Calculated properties

formula & space group & case & experiment & method & remark & surface energy [J/m2] \\
\hline
Zr5Mo(21-1) slab & C2/m, #12 & - & - & r²SCAN & - & 1.8 \\
iron silicon sulfide (Fe2SiS4) & P-42m, #111 & (311) slab & - & r²SCAN & may be polar & 0.6 \\
silicon dioxide (SiO2) & C2, #5 & (111) slab & SiO2 (phase not stated): mean surface energy 0.307 J/m² (silica) & r²SCAN & may be polar & 2.0 \\
Hf3Au4Sn4(100) slab & I-42m, #121 & - & - & r²SCAN & - & 1.4 \\
lutetium borate (LuBO3) & R-3c, #167 & (10-14) slab & - & r²SCAN & - & 1.2 \\
CsZr4O4(AsO4)3(210) slab & P-42m, #111 & - & - & r²SCAN & may be polar & 0.9 \\
CoIrAl6 & P-6m2 & (11-20) surface, no spin & - & r²SCAN & - & 1.4 \\
chalcopyrite copper aluminum sulfide(101) slab & - & - & - & r²SCAN & - & 0.6 \\